Y2MnCoO6 in P-6m2 was studied in DFT-PBE (remark: not the ground state), where its electronic density of states near the Fermi level (within about 0.2 eV) equals 0.424 states/eV per atom, its spin polarization near the Fermi level equals -70.48 % and its largest local spin magnetic moment μ_spin equals 3.515 μ_B.